DFT results

[DFT-r2SCAN] amorphous InGaZnO4 of low density (4.75 g/cm³), O atom (bonded to 2 In, 1 Ga and 1 Zn; 3.60 Å from the defect) at interstitial H (charge +1; as a hydroxyl; nearest metals Zn at 2.5 Å, Ga at 2.6 Å, Zn at 2.6 Å, In at 2.6 Å and In at 2.8 Å) (remark: such values missed their lab check; a learned potential made the glass): ¹⁷O NMR quadrupolar coupling parameter C_Q = -2.00 MHz, quadrupolar asymmetry parameter ηQ = 0.76